DFT results

compound; case; functional; remark; result
oxygen interstitial close to the amorphous HfO₂/amorphous In₃GaZn₂O₈ interface; 1.0 Å into the amorphous HfO2 from interface 1, bonded to 1 In + 2 O at charge +2, bonded to 1 Hf + 1 In + 1 Zn at charge -2, Fermi level at the VBM of amorphous In3GaZn2O8, against O2 molecules; r²SCAN; "one site in one model; not checked against measurements"; "formation energy of the defect with charge q = +1 0.35 eV; formation energy of the defect with charge q = 0 0.55 eV; formation energy of the defect with charge q = -1 1.36 eV; formation energy of the defect with charge q = -2 1.81 eV"
CCHCHCHC adsorbed on Si-terminated C49-TiSi2(021) (axes a < c < b); -; rev-vdW-DF2; this method missed its lab check; formation energy ΔEf with respect to gaseous CH₄ and H₂ 5.85 eV
CH₃NH on δ-Ni₂Si(100), Ni-terminated, in the b < a < c axis setting; -; rev-vdW-DF2; this method missed its lab check; ΔE_form with CH₄, NH₃ and H₂ gases as the energy reference 0.06 eV
CH3NC adsorbed on Co/Si-terminated CoSi(100); -; optB88-vdW//rev-vdW-DF2; the same calculation in rev-vdW-DF2 missed its lab check; ΔE_form with CH₄, NH₃ and H₂ gases as the energy reference 2.23 eV
N on O's site in amorphous In-Ga-Zn oxide (In:Ga:Zn = 3:1:2); at an O site originally bonded to Ga at 1.88 Å, Zn at 1.98 Å, In at 2.11 Å, In at 2.27 Å, Fermi level at the conduction band minimum, against ½N2 and ½O2; r²SCAN; "a learned potential made the glass; not checked against measurements, and a related check on crystals missed; a single hole may be bound too weakly; one site in one model; may include the glass's own relaxation; a lower form of another sort isn't counted"; formation energy at charge 0 4.76 eV
incoming H atom adsorbed on Rh(111) with 12.7 H per nm² already on the surface; A = 1.57 nm²; rev-vdW-DF2; this method missed its lab check on clean surfaces; formation energy E_f with respect to gaseous H₂ -0.46 eV
nitrogen substituting for oxygen in amorphous indium gallium zinc oxide (In:Ga:Zn = 10:1:1); at an O site with original In–O bond lengths of 2.07, 2.10 and 2.16 Å, EF at the CBM, referenced to ½N₂ and ½O₂; r²SCAN; "a learned potential made the glass; not checked against measurements, and a related check on crystals missed; one site in one model; in a larger cell the conduction band may take its electrons"; formation energy at charge -1 5.05 eV
CH₃CHC(C)O/Ru(101̄5); -; optB88-vdW//rev-vdW-DF2; the same calculation in rev-vdW-DF2 missed its lab check; ΔE_form with CH₄, H₂O and H₂ gases as the energy reference 2.47 eV
F interstitial in an amorphous Ga-Zn mixed oxide (Ga:Zn = 5:1 by moles of metal); fluoride site at q = -1, F–Ga bond lengths 1.95, 2.08 and 2.28 Å, EF at the CBM, referenced to ½F₂; HSE06 (relaxed in HSE06); "a learned potential made the glass; not checked against measurements; one site in one model"; formation energy at charge -1 -3.61 eV
oxygen interstitial (O_i) in a-In-Ga-Zn-O with In:Ga:Zn = 3:1:1; at a site where it rests at charge 0 as a peroxide ion, with O bonded to Ga at 1.89 Å, In at 2.23 Å, and O bonded to Zn at 2.03 Å, In at 2.24 Å, Fermi level at the conduction band minimum, against ½O2; r²SCAN; "a learned potential made the glass; not checked against measurements, and a related check on crystals missed; one site in one model"; "formation energy at charge 0 0.45 eV; formation energy at charge -2 -0.35 eV"
CH₃N(CH₃)CH₂CH(ads) on the mixed Ni–Si termination of NiSi(010) (unit cell edges b < a < c); -; rev-vdW-DF2; this method missed its lab check; ΔE_form with CH₄, NH₃ and H₂ gases as the energy reference 2.44 eV
CH3C(N)NC(CH2)O adsorbed on Cu(111); -; r2SCAN+rVV10//rev-vdW-DF2; the same calculation in rev-vdW-DF2 missed its lab check; E_f (vs. CH₄(g), H₂O(g), NH₃(g), H₂(g)) 6.27 eV